Calculated properties

Q: What does r2SCAN+rVV10 give for orthorhombic BaAg2ZrS4 in I222?
A: The phonon cut-off frequency ν_max is 389 cm⁻¹, the maximum longitudinal phonon frequency at the Gamma point is 389 cm⁻¹, the phonon band centre is 163 cm⁻¹, the TD derived from the average phonon frequency is 312 K, the maximum phonon gap is 63 cm⁻¹ and the zero-point energy correction is 30.2 meV per atom.

Q: What does DFT-r2SCAN give for monoclinic Cu4FeGe2S7 in C2 (remark: without LO-TO splitting)?
A: The highest phonon wavenumber at q = 0 (without LO–TO splitting) is 391 cm⁻¹.

Task: estimate the DFT-r2SCAN result for orthorhombic GaNbO4 in Pnc2.
Answer: Kurtz–Perry effective second-harmonic generation coefficient dKP 1.67 pm/V, maximum second-order NLO coefficient d for co-polarized fundamental and SH waves 3.52 pm/V and nonlinear optical Miller delta δM 0.025 pm/V

Q: What does DFT-r2SCAN give for BiGeSbO6 in P312?
A: The max. polar LO freq. is 709 cm⁻¹.